DFT results

1. FeMnCdPb in P4mm: SCAN magnetic moment per atom 1.7 Bohr magnetons per atom
2. wurtzite magnesium telluride: PBE lowest ω_opt(Γ) (< 0 if imaginary) 39.38 1/cm